{"formula": "appearance of F⁺ from gaseous PHF₂ under electron impact (co-products: PHF + 2 e⁻)", "xc": "CCSD(T)//ωB97X-D3(BJ)", "remark": "not checked against measurements", "thermochemical reaction threshold ΔE(0 K) [eV]": 22.52}
{"formula": "sphalerite-type GaN with Gd occupying 33.3% of the cation sublattice", "case": "0 GPa, Ga₃₂Gd₁₆N₄₈ quasirandom supercell, single configuration", "xc": "DFT (LDA)", "remark": "not checked against measurements", "total energy relative to the wurtzite structure [meV per formula unit]": 60.9}
{"formula": "β-Ga2O3 (C2/m) with Ta on 8.33% of the Ga sites (3.2×10²¹ cm⁻³)", "case": "periodic array of neutral dopants, site beside 6 O, at the undoped r2SCAN lattice, no spin-orbit coupling", "xc": "LAK on r2SCAN geometries", "remark": "not checked against measurements; dopant states pin the Fermi level, so the carrier count is an estimate", "dopant-induced VB edge shift (host-core reference) [eV]": -0.150, "unfolded spectral weight of the valence band maximum [%]": 93, "VBM weight on Ta [%]": 0.2, "valence band edge spin splitting (minority minus majority) [eV]": 0.007, "change in CBM energy due to doping, with the host atom cores as reference [eV]": 0.043, "fraction of spectral weight preserved at the conduction band edge [%]": 69}
{"formula": "H₂S/aminated m-HfO₂(001) (3.8 μ-NH₂ and 3.8 μ-OH per nm²)", "case": "intact molecule, surface coverage 0.95 nm^-2", "xc": "rev-vdW-DF2//r2SCAN+rVV10", "remark": "not checked against measurements; the surface is metastable, as it has a lower form", "E_ads (negative for stable adsorption) [eV]": -0.42}
{"formula": "AlCl adsorbed on Al-terminated RuAl(100)", "xc": "rev-vdW-DF2", "ZPE change on adsorption [eV]": 0.03, "adsorbate net charge from Bader charge analysis [e]": -0.70, "work function change upon adsorption at one adsorbate per 1.07 nm² [eV]": 0.60, "highest harmonic wavenumber of the adsorbate [cm-1]": 267}
{"formula": "hydrogenated a-SiC containing 42 atom % H (Si₄₀C₄₄H₆₀ supercell)", "case": "reaction Si-H + H2O → Si-OH + H2 of one molecule with one Si-H bond, single 1.48 Å bond chosen as typical, d(Si–H) = 1.48 Å and d(Si–C) = 1.92, 1.93, 2.03 Å at the attacked Si, leaving H coordinated to 1 Si", "xc": "rev-vdW-DF2 on r2SCAN+rVV10 geometries", "remark": "not checked against measurements; the glass is a bond-switching model", "energy of the molecular precursor state relative to the gas-phase molecule plus the empty glass [eV]": -0.08}
{"formula": "amorphous InGaZnO₄ with a low mass density of 4.75 g cm⁻³", "case": "O atom (bonded to 1 In and 3 Zn; 3.64 Å from the defect) at an O vacancy holding one H (charge -1; as H on metal; the missing O was bonded to 2 In, 1 Ga and 1 Zn; nearest metals Zn at 2.1 Å, Ga at 2.2 Å, In at 2.6 Å, Ga at 3.2 Å and In at 3.2 Å)", "xc": "LAK on r2SCAN geometries", "remark": "such values missed their lab check; a learned potential made the glass; it may ionize in a larger cell; metals trap two of the electrons, and in HSE06 such forms are almost never as stable as charge +1; includes a lasting rearrangement of the glass", "¹⁷O quadrupolar coupling constant C_Q [MHz]": -1.39}
{"formula": "the gas-phase reaction Al(CH3CH(CH3)O)Cl2 → AlHCl2 + CH3C(CH3)O", "xc": "rev-vdW-DF2//PBE0-D3(BJ)", "remark": "not checked against measurements", "Δ_rH(298 K) [kJ mol⁻¹]": 161.6}
{"formula": "the reaction Ru(dmbd)(CO)3(g) + 4 chd(g) → Ru(s) + 2/3 dmbd(g) + 14/3 C6H6(g) + 1/3 CH3CCH(g) + 3 H2O(g)", "case": "chd: 1,3-cyclohexadiene, dmbd: 2,3-dimethylbutadiene", "xc": "RPBE//rev-vdW-DF2", "remark": "this method missed its lab check, putting depositions too far uphill", "ΔE_elec of reaction [eV]": -2.58, "reaction free energy at 200 °C with each gas at 1 bar [eV]": -4.88, "reaction free energy at 300 °C with each gas at 1 bar [eV]": -5.32, "reaction free energy at 400 °C with each gas at 1 bar [eV]": -5.77}
{"formula": "tetragonal Hf₀.₅Zr₀.₅O₂ (P42/nmc) whose cation sites are 12.5% La and 6.25% Ce and whose O sites are 3.12% vacant for charge compensation", "case": "0 GPa, Hf₁₃Zr₁₃La₄Ce₂O₆₂ quasirandom supercell, single configuration", "xc": "DFT-HSE06", "remark": "not checked against measurements; the tetragonal cell is distorted, and is tetragonal only on average", "shortest pseudocubic lattice parameter [Å]": 5.180, "middle pseudocubic lattice parameter [Å]": 5.182, "longest edge of the pseudocubic cell [Å]": 5.223}
{"formula": "MoF₆ + CH₃OH → Mo(CH₃O)F₅ + HF (gas-phase protonolysis)", "xc": "ωB97M-V//ωB97X-D3(BJ)", "remark": "this method missed its lab check on transition metals' reaction enthalpies", "Δ_rH(298 K) [kJ mol⁻¹]": -30.5, "reaction Gibbs energy Δ_rG at 100 °C and 1 bar [kJ mol⁻¹]": -33.2, "reaction Gibbs energy Δ_rG at 200 °C and 1 bar [kJ mol⁻¹]": -33.7, "reaction Gibbs energy Δ_rG at 300 °C and 1 bar [kJ mol⁻¹]": -34.2, "reaction Gibbs energy Δ_rG at 400 °C and 1 bar [kJ mol⁻¹]": -34.8}
{"formula": "sinoite (Si₂ON₂)", "case": "Al in an interstitial position (Alᵢ)", "xc": "r2SCAN with HSE06 band edges", "remark": "a lower state may be missing; the guest may have taken a host atom's site", "ZPL position for hole capture by a center of charge 0 [eV]": 3.77, "relaxation energy for hole capture in charge state 0 [eV]": 1.35, "emission FWHM at room temperature for hole capture in charge state 0 [eV]": 0.72}
{"formula": "gas-phase dissociation iPr-amd⁻ → CH3CNCH(CH3)2 + NiPr⁻", "case": "parent molecule: the neutral radical of the N,N'-diisopropylacetamidinato ligand", "xc": "ωB97M-V//ωB97X-D3(BJ)", "remark": "not checked against measurements", "ΔE_diss(0 K) [eV]": 5.14}
{"formula": "electrode reaction [Au(OH)₄]⁻ + 2 H⁺ + 2 e⁻ = [Au(OH)₂]⁻ + 2 H₂O in water", "xc": "PBE0-D3(BJ)/SMD//B3LYP-D4 with 12 explicit outer waters", "remark": "the method's mean absolute error on like measurements is 0.19 V", "standard reduction potential on the SHE scale [V]": 1.12}
{"formula": "solid Ti(C5Me5)(C5H7N2)Cl2 (C5H7N2 has SMILES Cc1cc(C)[n-]n1)", "case": "molecular crystal, space group P-1, 2 formula units per primitive cell", "xc": "rev-vdW-DF2", "remark": "this method missed its lab check on differences between like compounds; this functional's sublimation energies depend on the pseudopotentials", "magnitude of the static lattice energy (vibrations neglected) [kJ mol⁻¹]": 136.2, "sublimation enthalpy at 298 K from the static energy with a −2RT correction [kJ mol⁻¹]": 131.3, "energy required to separate the crystal into isolated molecules frozen at their crystal geometry [kJ mol⁻¹]": 142.2, "molecular relaxation energy (gas-phase minimum minus isolated molecule at its crystal geometry) [kJ mol⁻¹]": -5.9}
{"formula": "N_Se in free-standing monolayer GaSe", "xc": "dielectric-dependent range-separated hybrid r2SCAN", "remark": "the defect holds the carrier little better than the perfect sheet does; a charge is only barely stable; such values missed their lab check", "trap level E_t − E_v (0/+1) [eV]": 0.28, "trap depth E_c − E_t (0/+1) [eV]": 3.45, "(+1/0) charge transition level relative to the vacuum level [eV]": -6.51}
{"formula": "CH₂C(CH)CH₂(a) → CH₂C(CH)CH(a) + H(a) on the (110) face of CsCl-prototype RuSi terminated by both Ru and Si", "xc": "RPBE//rev-vdW-DF2", "remark": "not checked against measurements", "reaction energy relative to isolated adsorbed species, without coadsorbate interactions [eV]": 0.83}
{"formula": "As substituting for Si at the Σ5 (210)[001] symmetric tilt grain boundary in diamond-cubic Si", "case": "charge 0, GB area of 0.99 nm² per solute atom", "xc": "DFT-r2SCAN", "remark": "not checked against measurements; a carrier is delocalized, so it depends on the cell's size", "minimum segregation energy over all sites, relative to a substitutional site in bulk Si (negative if bound) [eV]": -0.11}
{"formula": "cubic Y2O3", "sg": "Ia-3", "case": "interstitial Pt", "xc": "DD-RSH-CAM", "Pt–O nearest-neighbour bond length for charge +4 [Å]": 2.03, "Pt–O nearest-neighbour bond length for charge +2 [Å]": 2.05, "Pt–O nearest-neighbour bond length for charge 0 [Å]": 1.95, "Pt–O nearest-neighbour bond length for charge -2 [Å]": 2.53, "Pt–Y nearest-neighbour bond length for charge -3 [Å]": 2.47}
{"formula": "amorphous In-Ga-Zn oxide (In:Ga:Zn = 1:4:1)", "case": "O atom (neighbours Ga at 1.83 Å (which has 5 O), Ga at 1.86 Å (4 O), Zn at 2.06 Å (5 O)), defect-free, quenched sample 1", "xc": "LAK ΔSCF on r2SCAN geometries", "remark": "not checked against measurements; a learned potential made the glass", "O 1s XPS binding energy shift vs. the mean over O atoms in the defect-free film [eV]": -0.25}
{"formula": "amorphous Si₃N₄ surface with 4.3 NH₂ nm⁻² and 4.3 NH nm⁻²", "case": "Mo(CO)6 adsorbed on a full inhibitor layer of 2,2,6,6-tetramethyl-3,5-heptanedione (enol) (bound by Hthd + NH2* → C11H19O2* + NH3; 1.7 per nm²), less one molecule per cell,, surface cell area 1.16 nm²", "xc": "transition-state theory on r2SCAN+rVV10", "remark": "not checked against measurements; one patch of a glass that a learned potential made; the reference layer relaxed to a lower form; the slab has a lower form; with estimated vibrations", "Arrhenius activation energy of molecular desorption at 250 °C [eV]": 0.55, "log10(ν_des / s⁻¹) for desorption of the intact molecule at 250 °C": 16.4, "log10(k_des/s⁻¹) for molecular desorption at 150 °C": 9.9, "log10(k_des/s⁻¹) for molecular desorption at 250 °C": 11.2, "log10(k_des/s⁻¹) for molecular desorption at 350 °C": 12.0}
{"formula": "clean Si(001)-2×1, with its top layer of Ge", "case": "reaction Si2H6(g) → Si2H5* + H* (dissociative adsorption) at the two atoms of one dimer (bare Ge and bare Ge), 2.36 nm² cell", "xc": "r2SCAN+rVV10", "R(Si-Ge) in the transition-state geometry, new bond [Å]": 2.78, "R(H-Ge) in the transition-state geometry, new bond [Å]": 1.67, "TS bond length of the Si–H bond that is cleaved [Å]": 1.76, "lower bound on the imaginary frequency of the transition state [cm-1]": 206}
{"formula": "a shorted capacitor of tetragonal (P4mm) PbTiO3 (001) between SrO-ended SrRuO3(001) electrodes", "case": "25 cation planes thick, ending in TiO2, cubic perovskite SrRuO3 strained to fit the film, abrupt single-domain model, planes counted from the interface that the polarization points away from", "xc": "r2SCAN+rVV10", "remark": "not checked against measurements", "g(E_F) for cation layer 13 [per eV per cation]": 2.9e-08, "g(E_F) for cation layer 14 [per eV per cation]": 3.3e-07, "g(E_F) for cation layer 15 [per eV per cation]": 2.6e-07, "g(E_F) for cation layer 16 [per eV per cation]": 3e-06, "g(E_F) for cation layer 17 [per eV per cation]": 3.5e-06, "g(E_F) for cation layer 18 [per eV per cation]": 2.6e-05}
{"formula": "antiparallel bilayer of MoSi2N4 in AbBcBbA AcCbCcA stacking", "case": "anion positions in capital letters, lowest atomic plane first", "xc": "DFT (LDA)", "remark": "not checked against measurements", "energy relative to AbBcBbA BaAcAaB stacking [meV per unit cell]": 60.40, "interlayer distance between facing atomic planes [Å]": 3.592}